Task: estimate the DFT-PBEsol result for orthorhombic Ru2Ge in No. 71.
Answer: density of states within about 0.4 eV of the Fermi energy 0.970 states/eV per atom, Hill-averaged shear modulus G_H 57.04 GPa, Hill-averaged Young's modulus 158.8 GPa, maximum zone-centre phonon frequency ω_max of the modelled cell 274.5 cm⁻¹, Poisson's ratio (Voigt–Reuss–Hill average) 0.392 and longitudinal wave speed c_L in a polycrystal 5.461 km/s

Q: What does r2SCAN+SOC give for tetragonal Ti3MoWAl in No. 139?
A: The density of states within about 0.4 eV of the Fermi energy is 0.955 states/eV per atom and the energy relative to the composition-weighted average of Ti3Mo2Al and Ti3W2Al in their P4/mmm forms is 2.965 meV/atom.

Task: estimate the DFT (r2SCAN) result for hexagonal close-packed sodium.
Answer: density of states within about 0.4 eV of the Fermi energy 0.447 states/eV per atom

Q: What does DFT-PBEsol give for orthorhombic BaCaZn2Ge2 in No. 44?
A: The density of states within about 0.4 eV of the Fermi energy is 0.300 states/eV per atom, the Hill-averaged shear modulus G_H is 31.31 GPa, the Hill-averaged Young's modulus is 77.67 GPa, the maximum zone-centre phonon frequency ω_max of the modelled cell is 234.4 cm⁻¹, the energy relative to the composition-weighted average of BaZnGe and CaZnGe in their P63/mmc forms is 32.33 meV/atom and the Poisson's ratio (Voigt–Reuss–Hill average) is 0.240.

Q: What does r2SCAN-L give for triclinic BaSrN2Cl in No. 2?
A: The density of states within about 0.4 eV of the Fermi energy is 0.424 states/eV per atom.

Q: What does optB88-vdW give for WIr2Rh in Cmcm?
A: The density of states within about 0.4 eV of the Fermi energy is 0.634 states/eV per atom.

Task: estimate the WC result for orthorhombic Pb3Si3Ge2 in No. 25.
Answer: density of states within about 0.4 eV of the Fermi energy 0.220 states/eV per atom

Q: What does r2SCAN+SOC give for monoclinic Y2ScPt6Pd3 in No. 12?
A: The density of states within about 0.4 eV of the Fermi energy is 0.664 states/eV per atom.